With DFT (PBEsol), we obtain for a slab model of the (100) surface of Pt5Ag6 (~9 Å thick ({211} of the parent cubic lattice), outermost Pt replaced by Ni) a ⟨dNN⟩ of 2.627 Å, a vertical height h between the lowest and highest atoms of 7.469 Å and a first-neighbor distance from a substitutional site to the film's host atoms of 2.583 Å.